[PET-OMat-S (machine-learned potential)] ScIrCoIn (F4̄3m) (remark: without LO-TO splitting): highest phonon wavenumber at q = 0 (without LO–TO splitting) = 240 cm^-1
[rVV10] ZrCl3Br (Pmn21) (remark: without LO-TO splitting): highest phonon wavenumber at q = 0 (without LO–TO splitting) = 401 cm^-1
[r²SCAN+D3(BJ)] Mg₂SnSiN₄ (I4̄2m), -1.5% strain applied along the [100] axis (remark: without LO-TO splitting): highest phonon wavenumber at q = 0 (without LO–TO splitting) = 796 cm^-1
[GGA-PBEsol] RbKAu₂SeS (Amm2), (001) biaxial strain, ε = +0.5% (remark: without LO-TO splitting): highest phonon wavenumber at q = 0 (without LO–TO splitting) = 328 cm^-1
[r²SCAN] V5Pd (Cmmm), at 1.5 GPa (remark: without LO-TO splitting): highest phonon wavenumber at q = 0 (without LO–TO splitting) = 295 cm^-1
[r²SCAN] BaPtBiO₆ (P312), -0.5% strain applied along the [112̄0] axis (remark: without LO-TO splitting): highest phonon wavenumber at q = 0 (without LO–TO splitting) = 637 cm^-1
[GGA-PBEsol] Mg₂La₂Cu₂Si₃Ge (C2) (remark: without LO-TO splitting): highest phonon wavenumber at q = 0 (without LO–TO splitting) = 411 cm^-1
[PET-OMat-S (machine-learned potential)] ScTiCu₄Al₂ (P4/mmm) (remark: without LO-TO splitting): highest phonon wavenumber at q = 0 (without LO–TO splitting) = 311 cm^-1
[HSE] ZrCo2P2 (P-3m1), at 3 GPa (remark: without LO-TO splitting): highest phonon wavenumber at q = 0 (without LO–TO splitting) = 429 cm^-1
[SevenNet-l3i5+D3(BJ) (machine-learned potential)] BaCaF₂ (R3̄m), +1.6% strain applied along the [112̄0] axis (remark: without LO-TO splitting): highest phonon wavenumber at q = 0 (without LO–TO splitting) = 322 cm^-1
[GGA-PBEsol] Ta2NbN3 (P-62c) (remark: without LO-TO splitting): highest phonon wavenumber at q = 0 (without LO–TO splitting) = 686 cm^-1
[BEEF-vdW] Hg₄Zn₂S₃Se₃ (P3m1) (remark: without LO-TO splitting): highest phonon wavenumber at q = 0 (without LO–TO splitting) = 293 cm^-1
[GFN1-xTB (tight binding)] rutile RuO₂, (110) biaxial strain, ε = +1.5% (remark: without LO-TO splitting): highest phonon wavenumber at q = 0 (without LO–TO splitting) = 544 cm^-1; vs expt.: unstrained RuO2 (rutile, P42/mnm): highest zone-centre phonon = 716 cm⁻¹ (single crystal, B2g, highest of Raman-active modes only, Raman scattering)
[r²SCAN] BaPdZn2 (R-3m) (remark: without LO-TO splitting): highest phonon wavenumber at q = 0 (without LO–TO splitting) = 178 cm^-1
[HSE] Zn₂SnTe₄ (I4̄) (remark: without LO-TO splitting): highest phonon wavenumber at q = 0 (without LO–TO splitting) = 201 cm^-1
[PET-OMat-S (machine-learned potential)] Sn₄SiGe₅ (Cm) (remark: without LO-TO splitting): highest phonon wavenumber at q = 0 (without LO–TO splitting) = 346 cm^-1
[PET-MAD-S 1.6 (machine-learned potential)] MoAs₂ (Fd3̄m) (remark: without LO-TO splitting): highest phonon wavenumber at q = 0 (without LO–TO splitting) = 336 cm^-1
[GGA-PBEsol] BaHfAs₂O₈ (C2/m), under 16 GPa (remark: without LO-TO splitting): highest phonon wavenumber at q = 0 (without LO–TO splitting) = 940 cm^-1
[r²SCAN] MgCd₃Te₄ (P3m1), keeping the MgZn₃Te₄ lattice (remark: without LO-TO splitting): highest phonon wavenumber at q = 0 (without LO–TO splitting) = 316 cm^-1
[PET-OMAD-S (machine-learned potential)] SrCd (Pm3̄m) (remark: without LO-TO splitting): highest phonon wavenumber at q = 0 (without LO–TO splitting) = 108 cm^-1
[GGA-PBEsol] LaCo2B2 (I4/mmm), -3% biaxial strain in the (001) plane, other dimensions held (remark: without LO-TO splitting): highest phonon wavenumber at q = 0 (without LO–TO splitting) = 656 cm^-1
[PET-OMat-S (machine-learned potential)] Sc₂Ru₄BCSi₂ (Amm2) (remark: without LO-TO splitting): highest phonon wavenumber at q = 0 (without LO–TO splitting) = 537 cm^-1
[GGA-PBEsol] HfZrGe₂As₂ (P4mm) (remark: without LO-TO splitting): highest phonon wavenumber at q = 0 (without LO–TO splitting) = 237 cm^-1
[GGA-PBEsol] Ba3Sc2Cu2O5Se2 (I4/mmm), on the lattice of Ba3Sc2Cu2O5S2 (remark: without LO-TO splitting): highest phonon wavenumber at q = 0 (without LO–TO splitting) = 733 cm^-1